Simulation summary

Compound, System, Method, Remark, "Binding energy of occupied level 20, counted from the highest, with levels of like energy grouped [eV]"
gaseous In(MeCp)Me2, name: dimethyl(methylcyclopentadienyl)indium, G0W0@ωB97X-D3(BJ)//ωB97X-D3(BJ), not checked against measurements, 26.3